Simulation summary

LDA predicts that vacancy-compensated Pr-doped ZrO2 in the antipolar Pbca structure, 6.25% Pr on cation sites, 1.56% V_O on O sites (relaxed lattice parameters and positions (zero stress), one Zr30Pr2O63 SQS, no configurational averaging) (remark: not checked against measurements) has a short lattice constant of the pseudocubic cell of 5.013 Å, an intermediate pseudo-cubic cell parameter of 5.069 Å and a longest pseudocubic axis of 5.232 Å.

LDA gives tetragonal (P42/nmc) ZrO2 with Ca on 6.25% of the cation sites and Nb on 12.5% of the cation sites (stress-free, one quasi-random Zr26Nb4Ca2O64 cell) (remark: not checked against measurements) a short lattice constant of the pseudocubic cell of 5.032 Å, an intermediate pseudo-cubic cell parameter of 5.043 Å and a longest pseudocubic axis of 5.105 Å.

PBEsol gives Sr,Ta co-doped antipolar orthorhombic Pbca ZrO2 with 6.25% Sr and 12.5% Ta on the cation sites (relaxed lattice parameters and positions (zero stress), one Zr26Ta4Sr2O64 SQS, no configurational averaging) (remark: not checked against measurements) a short lattice constant of the pseudocubic cell of 5.036 Å, an intermediate pseudo-cubic cell parameter of 5.087 Å and a longest pseudocubic axis of 5.259 Å.

PBEsol gives Pbcn-phase Hf0.5Zr0.5O2 with Y and Ta substituting 6.25% and 6.25% of the cations, respectively (polar-phase (001) in-plane lattice, ε∥ = 0%, this phase in its lowest-energy epitaxial orientation, single quasirandom Hf14Zr14Y2Ta2O64 supercell) (remark: not checked against measurements) a short lattice constant of the pseudocubic cell of 5.044 Å, an intermediate pseudo-cubic cell parameter of 5.247 Å and a longest pseudocubic axis of 5.622 Å.

r²SCAN+rVV10 predicts that P21/c-phase HfO2 doped with strontium (3.12% of cations), with oxygen vacancies on 1.56% of oxygen sites for charge compensation and on another 1.56% without compensation (relaxed lattice parameters and positions (zero stress), one Hf31SrO62 SQS, no configurational averaging) (remark: not checked against measurements) has a short lattice constant of the pseudocubic cell of 5.092 Å, an intermediate pseudo-cubic cell parameter of 5.196 Å and a longest pseudocubic axis of 5.258 Å.

r²SCAN+rVV10 predicts that tetragonal (P42/nmc) ZrO2 doped with Sr on 3.12% of the cation sites, with compensating vacancies on 1.56% and uncompensated vacancies on 3.12% of the O sites (relaxed lattice parameters and positions (zero stress), one Zr31SrO61 SQS, no configurational averaging) (remark: not checked against measurements) has a short lattice constant of the pseudocubic cell of 5.096 Å, an intermediate pseudo-cubic cell parameter of 5.098 Å and a longest pseudocubic axis of 5.184 Å.

LDA predicts that the polar o-phase of ZrO2 (Pca2₁) (polar-phase (011) in-plane lattice, ε∥ = -2%, this phase in its lowest-energy epitaxial orientation) (remark: not checked against measurements) has a short lattice constant of the pseudocubic cell of 5.023 Å, an intermediate pseudo-cubic cell parameter of 5.025 Å and a longest pseudocubic axis of 5.109 Å.

HSE06 predicts that Ti-doped tetragonal Hf0.75Zr0.25O2 (P42/nmc) with 6.25% of the cation sites substituted (relaxed lattice parameters and positions (zero stress), one Hf23Zr7Ti2O64 SQS, no configurational averaging) (remark: not checked against measurements; the tetragonal cell is distorted, and is tetragonal only on average) has a short lattice constant of the pseudocubic cell of 5.061 Å, an intermediate pseudo-cubic cell parameter of 5.061 Å and a longest pseudocubic axis of 5.206 Å.

PBEsol gives antipolar orthorhombic (Pbca) HfO2 with Ba on 6.25% of the cation sites and compensating vacancies on 3.12% of the O sites (clamped to the polar phase's (001) plane at -2% biaxial strain, in its own lowest orientation, one quasi-random Hf30Ba2O62 cell) (remark: not checked against measurements) a short lattice constant of the pseudocubic cell of 4.916 Å, an intermediate pseudo-cubic cell parameter of 5.168 Å and a longest pseudocubic axis of 5.273 Å.

LDA predicts that tetragonal (P42/nmc) ZrO2 with Sr on 6.25% of the cation sites and W on 6.25% of the cation sites (stress-free, one quasi-random Zr28Sr2W2O64 cell) (remark: not checked against measurements) has a short lattice constant of the pseudocubic cell of 5.054 Å, an intermediate pseudo-cubic cell parameter of 5.098 Å and a longest pseudocubic axis of 5.128 Å.

PBEsol gives Mg,W co-doped antipolar orthorhombic Pbca Hf0.5Zr0.5O2 with 6.25% Mg and 6.25% W on the cation sites (relaxed lattice parameters and positions (zero stress), one Hf14Zr14Mg2W2O64 SQS, no configurational averaging) (remark: not checked against measurements) a short lattice constant of the pseudocubic cell of 4.988 Å, an intermediate pseudo-cubic cell parameter of 5.048 Å and a longest pseudocubic axis of 5.212 Å.

r²SCAN gives polar orthorhombic (Pca21) Hf0.5Zr0.5O2 with uncompensated vacancies on 1.56% of the O sites (clamped to the polar phase's (111) plane at -2% biaxial strain, in its own lowest orientation, one quasi-random Hf16Zr16O63 cell) (remark: not checked against measurements) a short lattice constant of the pseudocubic cell of 5.025 Å, an intermediate pseudo-cubic cell parameter of 5.035 Å and a longest pseudocubic axis of 5.217 Å.